First-principles data

Within MS-B86bl, Hf2V2FeRuNi2 (space group Pmm2) (1 + 1 superlattice) (remark: doubtful: it includes the strain energy of another functional's geometry) is found to have a ΔEf of -0.3 eV/atom. Within PET-OMat-S (machine-learned potential), SnMg2SrGe (space group P4/mmm, tetragonal) (2 + 2 superlattice) is found to have a mean atomic volume of 26 Å³/atom. Within r²SCAN, KRbCu2C4 (space group P4/mmm) (2 + 2 superlattice) (remark: doubtful) is found to have a me* of 0.61 m_e. Cs2CAs2 (space group C2/m, monoclinic) was studied in HSE06, where its calculated band-gap energy equals 2.0 eV.